Calculated properties

At the MACE-MPA-0 (machine-learned potential) level, CoNiB$_2$ in No. 123 shows a lowest optical phonon frequency at Γ (imaginary shown as negative) of 138.6 cm^-1.
According to r2SCAN, Sc$_2$YN$_3$ in No. 164 has a lowest optical phonon frequency at Γ (imaginary shown as negative) of 149.2 cm^-1.